Simulation summary

gas-phase dissociative ionization e⁻ + InCl(OEt) → InCl + OEt⁺ (rearranged) + 2 e⁻ by ωB97M-V//ωB97X-D3(BJ) (remark: not checked against measurements) → minimum energy thermochemically required for the reaction at 0 K 7.26 eV
the gas-phase dissociative electron attachment e⁻ + ZnCp2 → ZnCp + Cp⁻ by PBE0-D3(BJ)//ωB97X-D3(BJ) (remark: not checked against measurements) → minimum energy thermochemically required for the reaction at 0 K 0.71 eV
the gas-phase dissociative ionization e⁻ + TiEt → Ti + C2H5⁺ + 2 e⁻ by PBE0-D3(BJ)//ωB97X-D3(BJ) (remark: not checked against measurements; a ground state's spin is unsure) → minimum energy thermochemically required for the reaction at 0 K 10.37 eV
appearance of H⁺ from gaseous SiH3SiH under electron impact (co-products: Si(SiH3) + 2 e⁻) by CCSD(T)//ωB97X-D3(BJ) (remark: not checked against measurements) → minimum energy thermochemically required for the reaction at 0 K 16.79 eV